C₁₄H₁₈F₄I₂N₂S₂ (space group No. 2) | r2SCAN+rVV10 | carbon 2p occupation number per atom 2.8 | band center ε_2p − E_VBM of occupied C states -5.73 eV | hydrogen 1s occupation number per atom 0.7 | band center ε_1s − E_VBM of occupied H states -5.91 eV | nitrogen 2p occupation number per atom 3.8 | band center ε_2p − E_VBM of occupied N states -4.83 eV
BiFeSc₂O₆ (space group No. 146) | r2SCAN+U | scandium 3d occupation number per atom 1.2 | band center ε_3d − E_VBM of occupied Sc states -3.38 eV | oxygen 2p occupation number per atom 5.0 | band center ε_2p − E_VBM of occupied O states -2.86 eV
La₂Zn₃Al (space group No. 69) | r²SCAN | aluminum 3p occupation number per atom 2.8 | centre of gravity of the occupied Al 3p states with respect to the Fermi energy -1.57 eV
LiTl₂YCl₆ (space group No. 14) | r2SCAN+rVV10 | thallium 6s occupation number per atom 2.0 | band center ε_6s − E_VBM of occupied Tl states -2.70 eV | thallium 6p occupation number per atom 0.7 | yttrium 4d occupation number per atom 1.6 | chlorine 3p occupation number per atom 5.5 | band center ε_3p − E_VBM of occupied Cl states -1.69 eV
Hf3V8In (space group R3m) | r²SCAN | hafnium 5d occupation number per atom 3.1 | centre of gravity of the occupied Hf 5d states with respect to the Fermi energy -1.45 eV | vanadium 3d occupation number per atom 4.0 | centre of gravity of the occupied V 3d states with respect to the Fermi energy -1.26 eV | indium 5s occupation number per atom 1.2 | centre of gravity of the occupied In 5s states with respect to the Fermi energy -6.44 eV
Ti₃TaIn₂ (space group No. 164) | r²SCAN | indium 5p occupation number per atom 2.6 | centre of gravity of the occupied In 5p states with respect to the Fermi energy -2.47 eV
La₂YRh₂ (space group No. 127) | r²SCAN | lanthanum 5d occupation number per atom 2.1 | centre of gravity of the occupied La 5d states with respect to the Fermi energy -2.16 eV | lanthanum 4f occupation number per atom 0.2 | centre of gravity of the occupied La 4f states with respect to the Fermi energy -1.74 eV | yttrium 4d occupation number per atom 1.8 | centre of gravity of the occupied Y 4d states with respect to the Fermi energy -1.83 eV
GdPb₃ (space group No. 221) | r²SCAN | gadolinium 5d occupation number per atom 2.1 | centre of gravity of the occupied Gd 5d states with respect to the Fermi energy -2.56 eV | gadolinium 4f occupation number per atom 7.1 | centre of gravity of the occupied Gd 4f states with respect to the Fermi energy -6.13 eV | lead 6s occupation number per atom 1.7 | centre of gravity of the occupied Pb 6s states with respect to the Fermi energy -8.53 eV
CdBr₂·2H₂O (space group No. 12) | r2SCAN+rVV10 | bromine 4p occupation number per atom 5.6 | band center ε_4p − E_VBM of occupied Br states -1.22 eV
Ni₂PtAl (space group No. 123) | r²SCAN | nickel 3d occupation number per atom 8.8 | centre of gravity of the occupied Ni 3d states with respect to the Fermi energy -1.86 eV | platinum 5d occupation number per atom 9.0 | centre of gravity of the occupied Pt 5d states with respect to the Fermi energy -4.12 eV | aluminum 3p occupation number per atom 2.3 | centre of gravity of the occupied Al 3p states with respect to the Fermi energy -4.63 eV
HoZnSn₂ (space group No. 129) | r²SCAN | tin 5p occupation number per atom 2.9 | centre of gravity of the occupied Sn 5p states with respect to the Fermi energy -2.79 eV
Ti6Co7 (space group R-3m) | r²SCAN | titanium 3d occupation number per atom 3.0 | centre of gravity of the occupied Ti 3d states with respect to the Fermi energy -1.81 eV | cobalt 3d occupation number per atom 7.8 | centre of gravity of the occupied Co 3d states with respect to the Fermi energy -2.68 eV
Ba2GaGe (space group P21/m) | r²SCAN | germanium 4s occupation number per atom 1.6 | centre of gravity of the occupied Ge 4s states with respect to the Fermi energy -7.75 eV | germanium 4p occupation number per atom 3.7 | centre of gravity of the occupied Ge 4p states with respect to the Fermi energy -1.58 eV
UFe3B2 (space group P6/mmm) | r²SCAN | boron 2p occupation number per atom 2.5 | centre of gravity of the occupied B 2p states with respect to the Fermi energy -3.89 eV
Na₃RhPu₃S₈ (space group No. 166) | r²SCAN | rhodium 4d occupation number per atom 7.8 | centre of gravity of the occupied Rh 4d states with respect to the Fermi energy -2.68 eV | plutonium 6d occupation number per atom 2.1 | plutonium 5f occupation number per atom 5.2 | centre of gravity of the occupied Pu 5f states with respect to the Fermi energy -1.29 eV | sulfur 3p occupation number per atom 4.6
LaCo₂Ni₃ (space group No. 51) | r²SCAN | lanthanum 5d occupation number per atom 2.6 | centre of gravity of the occupied La 5d states with respect to the Fermi energy -2.92 eV | lanthanum 4f occupation number per atom 0.3 | centre of gravity of the occupied La 4f states with respect to the Fermi energy -1.87 eV | cobalt 3d occupation number per atom 7.7 | centre of gravity of the occupied Co 3d states with respect to the Fermi energy -2.46 eV
TiNb₄Mo (space group No. 164) | r²SCAN | titanium 3d occupation number per atom 2.7 | centre of gravity of the occupied Ti 3d states with respect to the Fermi energy -1.30 eV | niobium 4d occupation number per atom 4.3 | centre of gravity of the occupied Nb 4d states with respect to the Fermi energy -1.74 eV | molybdenum 4d occupation number per atom 5.3 | centre of gravity of the occupied Mo 4d states with respect to the Fermi energy -1.77 eV
KBiMgF₆ (space group No. 163) | r²SCAN | potassium 3p occupation number per atom 6.0 | band center ε_3p − E_VBM of occupied K states -10.25 eV | bismuth 6s occupation number per atom 1.9 | band center ε_6s − E_VBM of occupied Bi states -7.05 eV | bismuth 6p occupation number per atom 0.9 | band center ε_6p − E_VBM of occupied Bi states -3.81 eV
Ca₃Ag₂Sn (space group No. 123) | r²SCAN | silver 4d occupation number per atom 9.9 | centre of gravity of the occupied Ag 4d states with respect to the Fermi energy -4.99 eV | tin 5s occupation number per atom 1.8 | centre of gravity of the occupied Sn 5s states with respect to the Fermi energy -7.09 eV | tin 5p occupation number per atom 3.6 | centre of gravity of the occupied Sn 5p states with respect to the Fermi energy -1.90 eV
Sr₃GaSn₃ (space group No. 12) | r²SCAN | gallium 4s occupation number per atom 1.3 | centre of gravity of the occupied Ga 4s states with respect to the Fermi energy -6.60 eV | gallium 4p occupation number per atom 2.4 | centre of gravity of the occupied Ga 4p states with respect to the Fermi energy -3.20 eV | tin 5s occupation number per atom 1.6 | centre of gravity of the occupied Sn 5s states with respect to the Fermi energy -7.36 eV
C₁₆H₁₅NO₃ (space group No. 2) | r2SCAN+rVV10 | carbon 2p occupation number per atom 2.7 | band center ε_2p − E_VBM of occupied C states -5.49 eV | hydrogen 1s occupation number per atom 0.7 | band center ε_1s − E_VBM of occupied H states -5.99 eV | oxygen 2p occupation number per atom 4.3 | band center ε_2p − E_VBM of occupied O states -4.96 eV
MgSn₂Te₄ (space group No. 12) | r2SCAN+rVV10 | tin 5s occupation number per atom 1.8 | band center ε_5s − E_VBM of occupied Sn states -6.26 eV | tin 5p occupation number per atom 2.0 | tellurium 5s occupation number per atom 1.8 | band center ε_5s − E_VBM of occupied Te states -11.27 eV | tellurium 5p occupation number per atom 4.5
CsTeSe₃ (space group No. 14) | r2SCAN+rVV10 | cesium 5p occupation number per atom 6.0 | band center ε_5p − E_VBM of occupied Cs states -8.71 eV | tellurium 5s occupation number per atom 1.9 | band center ε_5s − E_VBM of occupied Te states -11.15 eV | tellurium 5p occupation number per atom 3.8 | band center ε_5p − E_VBM of occupied Te states -3.23 eV
RbAc(SO₄)₂ (space group No. 2) | r²SCAN | rubidium 4p occupation number per atom 6.0 | band center ε_4p − E_VBM of occupied Rb states -7.57 eV | actinium 6d occupation number per atom 1.0 | band center ε_6d − E_VBM of occupied Ac states -3.89 eV | actinium 5f occupation number per atom 0.4 | band center ε_5f − E_VBM of occupied Ac states -3.08 eV
Rb₂NiPdCl₆ (space group No. 225) | r2SCAN+U | rubidium 4p occupation number per atom 6.0 | band center ε_4p − E_VBM of occupied Rb states -9.05 eV | nickel 3d occupation number per atom 8.3 | band center ε_3d − E_VBM of occupied Ni states -3.43 eV | palladium 4d occupation number per atom 8.6 | band center ε_4d − E_VBM of occupied Pd states -2.16 eV
NaMnVO₄ (space group No. 62) | r2SCAN+U | manganese 3d occupation number per atom 5.1 | band center ε_3d − E_VBM of occupied Mn states -2.45 eV | vanadium 3d occupation number per atom 3.0 | band center ε_3d − E_VBM of occupied V states -4.36 eV | oxygen 2p occupation number per atom 5.0 | band center ε_2p − E_VBM of occupied O states -3.49 eV
NaMnZrS₃ (space group No. 63) | r²SCAN | manganese 3d occupation number per atom 5.5 | centre of gravity of the occupied Mn 3d states with respect to the Fermi energy -3.26 eV | zirconium 4d occupation number per atom 2.9 | sulfur 3p occupation number per atom 4.8 | centre of gravity of the occupied S 3p states with respect to the Fermi energy -4.20 eV
CaMg30TiO32 (space group P4/mmm) | r2SCAN+U | titanium 3d occupation number per atom 2.6 | band center ε_3d − E_VBM of occupied Ti states -2.01 eV | oxygen 2p occupation number per atom 5.5 | band center ε_2p − E_VBM of occupied O states -6.09 eV
Ba₂Ca₃Al₃Ge₄ (space group No. 189) | r²SCAN | germanium 4p occupation number per atom 3.7 | centre of gravity of the occupied Ge 4p states with respect to the Fermi energy -2.29 eV
InSn₅Se₆ (space group No. 12) | r2SCAN+rVV10 | selenium 4p occupation number per atom 4.5 | centre of gravity of the occupied Se 4p states with respect to the Fermi energy -3.51 eV
BaSr7Cu3Co5O24 (space group Cm) | r2SCAN+U | oxygen 2p occupation number per atom 5.0 | centre of gravity of the occupied O 2p states with respect to the Fermi energy -2.30 eV
Ba2Rh2GeSi (space group P4mm) | r2SCAN+rVV10 | germanium 4p occupation number per atom 3.2 | centre of gravity of the occupied Ge 4p states with respect to the Fermi energy -2.98 eV | silicon 3p occupation number per atom 3.1 | centre of gravity of the occupied Si 3p states with respect to the Fermi energy -3.09 eV